DFT results

Task: estimate the HISS result for a defect pair of substitutional S and substitutional Te (S(Si)–Te(Si)) in diamond cubic Si (net magnetization 1 μB (q = +1), 0 μB (q = 0)) (remark: depends on the cell's size; such barriers missed their lab check, and real ones can be far lower).
Answer: Marcus capture barrier (electron capture at charge +1) 0.10 eV

Task: estimate the HISS result for N on O's site next to a vacancy of O in β-Ga2O3 (C2/m) (on the O site with 4 Ga neighbours at a mean 2.01 Å and the O site with 4 Ga neighbours at a mean 2.01 Å, net spin 1 μB at charge +2 and 0 μB at charge +1, in a metastable form at charge +2) (remark: the host also self-traps holes; such barriers missed their lab check, and real ones can be far lower).
Answer: Marcus capture barrier (hole capture at charge +1) 0.00 eV

Task: estimate the HISS result for Hf incorporated on the Ga sublattice (Hf(Ga)) in zinc-blende GaP (F-43m) (net magnetization 0 μB (q = +1), 1 μB (q = 0)) (remark: such barriers missed their lab check, and real ones can be far lower).
Answer: Marcus capture barrier (electron capture at charge +1) 1.20 eV

Q: What does r2SCAN give for a defect pair of Hf incorporated on the Si sublattice and an O interstitial (Hf(Si)–O(i)) in β-Si3N4 (P6_3/m) (spin magnetic moments of 1 and 0 μB in charge states -1 and -2, respectively, metastable in charge state -1) (remark: one charge is never the lowest (negative U); from an extrapolated curve; such barriers missed their lab check, and real ones can be far lower)?
A: The Marcus capture barrier (electron capture at charge -1) is 2.43 eV, the classical capture barrier from the configuration-coordinate curves (hole capture at charge -2) is 0.10 eV and the Marcus capture barrier (hole capture at charge -2) is 0.07 eV.

Task: estimate the DD-r2SCAN result for a defect pair of Fe incorporated on the Ga sublattice and a vacancy on the N sublattice (Fe(Ga)–V(N)) in wurtzite GaN (spin magnetic moments of 5 and 4 μB in charge states +3 and +2, respectively, metastable in charge state +2) (remark: the carrier moves to other atoms on the way, and a lower barrier may exist; such barriers missed their lab check, and real ones can be far lower).
Answer: Marcus capture barrier (electron capture at charge +3) 1.32 eV

Task: estimate the r2SCAN result for Pd incorporated on the Ti sublattice (Pd(Ti)) in tetragonal SrTiO3 (net magnetization 0 μB (q = 0), 1 μB (q = -1)) (remark: depends on the cell's size; may include a distortion of the host itself; from an extrapolated curve; such barriers missed their lab check, and real ones can be far lower).
Answer: Marcus capture barrier (electron capture at charge 0) 0.06 eV and Marcus capture barrier (hole capture at charge -1) 0.14 eV

Task: estimate the HSE06 result for Ir incorporated on the In sublattice (Ir(In)) in cubic In2O3 (In site, CN = 6 (O), d_avg = 2.18 Å, M = 1 μB (q = +1), 0 μB (q = 0)) (remark: the carrier changes its orbital on the way; the host also self-traps holes; such barriers missed their lab check, and real ones can be far lower).
Answer: Marcus capture barrier (hole capture at charge 0) 0.73 eV

Task: estimate the DD-r2SCAN result for Pt on Al's site in wurtzite AlN (P63mc) (net spin 2 μB at charge -1 and 1 μB at charge -2) (remark: such barriers missed their lab check, and real ones can be far lower).
Answer: Marcus capture barrier (electron capture at charge -1) 0.79 eV